Ta3SiBi2 (Cmce)
functional: r²SCAN+rVV10
formation energy: -0.14 eV/atom

Mg2Al4ZrSiN8 (P1)
functional: r²SCANh
calculated least direct gap: 4.68 eV
calculated band gap with spin-orbit coupling: 4.43 eV
density: 3.60 g/cm³
energy above competing phases: 80 meV/atom

Mn1 Pt2(110) slab (P4/mmm)
functional: r2SCAN
surface energy: 2.05 J/m2

Cr2SnBi4 (P21/m)
functional: r²SCAN+rVV10
density: 8.87 g/cm³
energy above competing phases: 69 meV/atom
cohesive energy: 2.95 eV/atom
states at Fermi level: 0.25 per eV per atom

post-perovskite NaCoF3
functional: r²SCAN+U
formation energy: -2.62 eV/atom

Cu2 Ga1 Ge1 (Cmcm)
functional: r2SCAN
density: 7.18 g/cm³
energy above competing phases: 64 meV/atom
cohesive energy: 3.65 eV/atom
states at Fermi level: 0.22 per eV per atom

B7 H26 Li5 (P2_1/c), species: H2, start: crystal
functional: r2SCAN
remark: the crystal is unstable
mean energy to give off all its H2: 0.61 eV per molecule

O7 Ru2 Ti1 (P2_12_12)
functional: r²SCAN+rVV10
density: 5.78 g/cm³
energy above competing phases: 3 meV/atom
cohesive energy: 5.59 eV/atom
states at Fermi level: 0.06 per eV per atom